{"formula": "cubic AlP", "sg": "#216", "case": "Cu on Al's site at the Al core of the 30° Shockley partial, Burgers vector 1/6⟨112⟩, line along ⟨110⟩, glide plane (111), core structure: glide set, with its core atoms paired along the line, one defect per 15.5 Å of line", "xc": "HSE06 on r²SCAN geometries", "remark": "not checked against measurements", "lowest-formation-energy charge state in the dislocation core, EF − EV = 55% of Eg [e]": 0.00, "most stable charge state in the bulk with the Fermi level 55% of the way up the gap [e]": -1, "ε(+1/0) − E_VBM in the bulk [eV]": 0.16, "ε(0/-1) − E_VBM in the bulk [eV]": 0.63, "ε(-1/-2) − E_VBM in the bulk [eV]": 1.35}
{"formula": "Si", "sg": "Fd-3m", "case": "Pd on Si's site at the Lomer edge dislocation, Burgers vector 1/2⟨110⟩, line along ⟨110⟩, glide plane (001), core structure: 5/7 ring, one defect per 15.4 Å of line", "xc": "HSE06 on r²SCAN geometries", "remark": "not checked against measurements; the crystal between the cell's cores is strongly sheared", "lowest-formation-energy charge state in the dislocation core, EF at midgap [e]": 0.00, "equilibrium charge state q in the bulk for EF = E_VBM + Eg/2 [e]": 0.00, "charge transition level ε(0/-1) at the dislocation core, relative to the bulk VBM [eV]": 0.82, "ε(+2/+1) − E_VBM in the bulk [eV]": 0.07, "ε(+1/0) − E_VBM in the bulk [eV]": 0.36, "ε(0/-1) − E_VBM in the bulk [eV]": 0.87}
{"formula": "InP", "sg": "F-43m", "case": "Al on In's site at the P core of the 30° Shockley partial, Burgers vector 1/6⟨112⟩, line along ⟨110⟩, glide plane (111), core structure: glide set, with its core atoms paired along the line, one defect per 16.7 Å of line", "xc": "HSE06 on r²SCAN geometries", "remark": "not checked against measurements", "lowest-formation-energy charge state in the dislocation core, EF at midgap [e]": 0.00, "equilibrium charge state q in the bulk for EF = E_VBM + Eg/2 [e]": 0.00}
{"formula": "Ge atom dissolved interstitially in amorphous Zr₂Al₂O₇", "case": "Fermi energy at midgap", "xc": "DD-PBE0 on r²SCAN geometries", "remark": "not checked against measurements; a learned potential made the glass", "charge state with the lowest formation energy [e]": 4}
{"formula": "interstitial Ge atom in a-SiO₂ with an OH:Si ratio of 1:6", "case": "Fermi energy at midgap", "xc": "r²SCAN+rVV10 on r²SCAN geometries", "remark": "not checked against measurements; the glass is a bond-switching model; no lower charge was tried", "charge state with the lowest formation energy [e]": 0.00}
{"formula": "an extra Zr atom in amorphous Si3N4", "case": "Fermi level at mid-gap", "xc": "r²SCAN+rVV10 on r²SCAN geometries", "remark": "not checked against measurements; a learned potential made the glass; no lower charge was tried; the guest binds to a flaw of the glass in some cells", "charge state with the lowest formation energy [e]": 0.00}
{"formula": "hexagonal SiC", "sg": "#186", "case": "Cu on Si's site at the C core of the Frank partial of vacancy type, polytype 4H, Burgers vector b = 1/4[0001], line sense ⟨11-20⟩, fault lying in (0001), best core structure located, defects 12.3 Å apart along the core", "xc": "HSE06 on r²SCAN geometries", "remark": "not checked against measurements", "lowest-formation-energy charge state in the dislocation core, EF at midgap [e]": -1, "equilibrium charge state q in the bulk for EF = E_VBM + Eg/2 [e]": -1, "charge transition level ε(+2/+1) at the dislocation core, relative to the bulk VBM [eV]": 0.83, "charge transition level ε(+1/-1) at the dislocation core, relative to the bulk VBM [eV]": 1.44, "ε(+1/0) − E_VBM in the bulk [eV]": 0.04, "ε(0/-1) − E_VBM in the bulk [eV]": 1.23}
{"formula": "extra rhodium atom in H-free silicon oxycarbide glass containing 9% C", "case": "Fermi energy at midgap", "xc": "PBEsol on r²SCAN geometries", "remark": "not checked against measurements; the glass is a bond-switching model", "charge state with the lowest formation energy [e]": 0.00}
{"formula": "Ir atom dissolved interstitially in amorphous Si₂N₂O", "case": "Fermi energy at midgap", "xc": "DD-PBE0 on r²SCAN geometries", "remark": "not checked against measurements; a learned potential made the glass; no lower charge was tried; the guest binds to a flaw of the glass in some cells", "charge state with the lowest formation energy [e]": -1}
{"formula": "added Ag atom in a-SiCN:H (H content 39 at.%)", "case": "Fermi energy at midgap", "xc": "PBEsol on r²SCAN geometries", "remark": "not checked against measurements; the glass is a bond-switching model; no lower charge was tried", "charge state with the lowest formation energy [e]": -1}
{"formula": "extra Cd atom in porous organosilicate dielectric (SiCOH) with 2 CH3 : 3 Si", "case": "Fermi energy at midgap", "xc": "DD-PBE0 on r²SCAN geometries", "remark": "not checked against measurements; the glass is a bond-switching model; no lower charge was tried", "charge state with the lowest formation energy [e]": 0.00}
{"formula": "extra Ge atom in phosphosilicate glass with one P to eight Si", "case": "Fermi energy at midgap", "xc": "PBEsol on r²SCAN geometries", "remark": "not checked against measurements; the glass is a bond-switching model; no lower charge was tried", "charge state with the lowest formation energy [e]": 0.00}
{"formula": "an extra Sn atom in hydrogenated amorphous silicon carbide (SiC:H) with 42% H", "case": "Fermi level at mid-gap", "xc": "r²SCAN+rVV10 on r²SCAN geometries", "remark": "not checked against measurements; the glass is a bond-switching model; no lower charge was tried", "charge state with the lowest formation energy [e]": 0.00}
{"formula": "La atom dissolved interstitially in amorphous GeO₂", "case": "Fermi energy at midgap", "xc": "PBEsol on r²SCAN geometries", "remark": "not checked against measurements; a learned potential made the glass", "charge state with the lowest formation energy [e]": 1}
{"formula": "an extra Ir atom in amorphous SiOₓ with x = 1.75", "case": "Fermi level at mid-gap", "xc": "r²SCAN", "remark": "not checked against measurements; the glass is a bond-switching model; no lower charge was tried", "charge state with the lowest formation energy [e]": -1}
{"formula": "Mg atom dissolved interstitially in amorphous Nb₂O₅", "case": "Fermi energy at midgap", "xc": "DD-PBE0 on r²SCAN geometries", "remark": "not checked against measurements; a learned potential made the glass", "charge state with the lowest formation energy [e]": 2}